Compound	Case	Method	Remark	Result
α-quartz SiO2(10-10) with 7.6 vicinal silanols per nm²	etch step (*O)3Si(OH) + HF(g) + NH3(g) → (*O)2SiF(OH) + *OH + NH3(g) (HF breaking the Si-O back bond, with NH3 as the proton's relay), 1.31 nm² cell	HSE06-D3(BJ)//r²SCAN+rVV10	r2SCAN+rVV10 missed its lab check on barriers; a better way to the gas may need less	overall energy barrier (largest increase from any state to a subsequent one, including desorption) 1.80 eV
amorphous InGaZnO4	In atom (bonded to 5 O; 3.93 Å from the defect) at interstitial H (charge +1; as a hydroxyl; nearest metals Ga at 2.5 Å, In at 2.6 Å, In at 2.8 Å, Zn at 2.8 Å and Ga at 2.8 Å)	HSE06 on r²SCAN geometries	such values missed their lab check, which had only other elements; a learned potential made the glass	¹¹⁵In quadrupolar coupling constant C_Q 463 MHz
decomposition of adsorbed CHCHO to adsorbed HCO and adsorbed CH on the Ru(10-15) surface	-	optB88-vdW//rev-vdW-DF2	not checked against measurements	energy change of the surface reaction, each species adsorbed on its own -0.28 eV